When Ga1 In2 Sb3 (I-4m2, no. 119) (+3% equibiaxial strain in (001)) is calculated with GGA-PBE (remark: doubtful), the E(ε) − E(0) is 10.23 meV/atom.
We ran GGA-PBEsol on Pb3ZrTi2O9 (Pmm2) (-1% biaxial strain in the (001) plane) and found that its E(ε) − E(0) is 1.268 meV/atom and its average in-plane normal stress (+ tensile, − compressive) is -1.420 GPa.
We ran r2SCAN meta-GGA on Ge3 N8 Zr3 (R3, no. 146) (-1% equibiaxial strain in (0001)) and found that its E(ε) − E(0) is 2.017 meV/atom and its average in-plane normal stress (+ tensile, − compressive) is -2.246 GPa.
We ran rigid-ion Morse (force field) on rutile SnO2 (P42/mnm) (+1% biaxial strain in the (001) plane) and found that its E(ε) − E(0) is 2.982 meV/atom and its average in-plane normal stress (+ tensile, − compressive) is 3.938 GPa.
When Al1 In1 N2 (P3m1, no. 156) (+1% equibiaxial strain in (0001)) is calculated with MACE-MPA-0 (machine-learned potential), the E(ε) − E(0) is 2.295 meV/atom and the average in-plane normal stress (+ tensile, − compressive) is 2.715 GPa.
When chalcopyrite ZnGeAs2 (I-42d) (-0.5% biaxial strain in the (110) plane) is calculated with GGA-PBEsol, the E(ε) − E(0) is 0.556 meV/atom and the average in-plane normal stress (+ tensile, − compressive) is -0.735 GPa.
When MnP-type nickel monosilicide ((001) biaxial strain, ε_∥ = +3%, ε_⊥ = 0) is calculated with GFN1-xTB (tight binding) (remark: doubtful: it relaxed to a cell whose proportions differ from the given one's by over 8%), the E(ε) − E(0) is 15.72 meV/atom and the average in-plane normal stress (+ tensile, − compressive) is 5.245 GPa.
We ran MACE-MPA-0+D3(BJ) (machine-learned potential) on As4S3Se3 (Cm) (-1.5% biaxial strain in the (100) plane) and found that its E(ε) − E(0) is 2.282 meV/atom and its average in-plane normal stress (+ tensile, − compressive) is -1.073 GPa.
When FeAg (R-3m) (+1.6% biaxial strain in the (10-10) plane) is calculated with EAM (force field), the E(ε) − E(0) is 4.502 meV/atom and the average in-plane normal stress (+ tensile, − compressive) is 2.995 GPa.
When CoAl (P213) (+4.5% biaxial strain in the (111) plane, other dimensions held) is calculated with PET-MAD-S 1.6 (machine-learned potential), the E(ε) − E(0) is 53.22 meV/atom and the average in-plane normal stress (+ tensile, − compressive) is 14.62 GPa.
When zinc-blende boron phosphide (+3% equibiaxial strain in (001)) is calculated with GGA-PBE, the E(ε) − E(0) is 22.80 meV/atom and the average in-plane normal stress (+ tensile, − compressive) is 10.30 GPa.
We ran GFN1-xTB (tight binding) on Co1 Ni1 Si4 (R-3m, no. 166) (-0.8% equibiaxial strain in (11-20)) and found that its E(ε) − E(0) is 0.959 meV/atom and its average in-plane normal stress (+ tensile, − compressive) is -1.387 GPa.
When Hf2Zr2C3N (R-3m) (-1.2% biaxial strain in the (0001) plane) is calculated with SevenNet-l3i5 (machine-learned potential), the E(ε) − E(0) is 5.439 meV/atom and the average in-plane normal stress (+ tensile, − compressive) is -5.811 GPa.
When Al2 Bi1 La1 O6 (R32, no. 155) (+1.5% equibiaxial strain in (0001)) is calculated with PET-OMAD-S (machine-learned potential), the E(ε) − E(0) is 6.416 meV/atom and the average in-plane normal stress (+ tensile, − compressive) is 6.106 GPa.
We ran MACE-MPA-0 (machine-learned potential) on Ge1 O8 Sn1 Ti2 (Pmmm, no. 47) (under uniaxial strain of +1.6% in the [001] direction) and found that its E(ε) − E(0) is 2.939 meV/atom and its axial stress under uniaxial loading (tensile positive) is 5.264 GPa.
We ran MACE-MPA-0 (machine-learned potential) on Al2 La1 O6 Y1 (R32, no. 155) (+2.4% equibiaxial strain in (0001)) and found that its E(ε) − E(0) is 16.69 meV/atom and its average in-plane normal stress (+ tensile, − compressive) is 10.01 GPa.
When TaO2F (P42/mmc) (-2.4% biaxial strain in the (100) plane, other dimensions held) is calculated with GGA-PBEsol, the E(ε) − E(0) is 35.38 meV/atom and the average in-plane normal stress (+ tensile, − compressive) is -16.20 GPa.
We ran GFN1-xTB (tight binding) on S7 Se1 W4 (R3m, no. 160) (-1% equibiaxial strain in (0001)) and found that its E(ε) − E(0) is 2.594 meV/atom and its average in-plane normal stress (+ tensile, − compressive) is -2.463 GPa.
We ran MACE-MPA-0 (machine-learned potential) on FeCrSiGe (P21) (-0.5% biaxial strain in the (100) plane) and found that its E(ε) − E(0) is 0.516 meV/atom and its average in-plane normal stress (+ tensile, − compressive) is -1.355 GPa.
When Mg2 O3 Zn1 (I4/mmm, no. 139) (under uniaxial strain of +1.6% in the [100] direction) is calculated with GGA-PBEsol, the E(ε) − E(0) is 1.877 meV/atom and the axial stress under uniaxial loading (tensile positive) is 4.129 GPa.
We ran PBEsol+D3 on rock-salt CsF (Fm-3m) (+3% biaxial strain in the (001) plane) and found that its E(ε) − E(0) is 7.792 meV/atom and its average in-plane normal stress (+ tensile, − compressive) is 1.485 GPa.
We ran SevenNet-0 (machine-learned potential) on Mg2 O5 Zn3 (Cm, no. 8) (-1% equibiaxial strain in (001)) and found that its E(ε) − E(0) is 1.081 meV/atom and its average in-plane normal stress (+ tensile, − compressive) is -1.408 GPa.
We ran SevenNet-l3i5 (machine-learned potential) on N3 Nb1 Ta2 (P-6, no. 174) (-1% equibiaxial strain in (0001)) and found that its E(ε) − E(0) is 3.880 meV/atom and its average in-plane normal stress (+ tensile, − compressive) is -5.306 GPa.
When Ga1 In1 O3 (Cm, no. 8) (under uniaxial strain of +3% in the [010] direction, other dimensions fixed) is calculated with PET-OMAD-S (machine-learned potential), the E(ε) − E(0) is 7.983 meV/atom and the axial stress under uniaxial loading (tensile positive) is 6.852 GPa.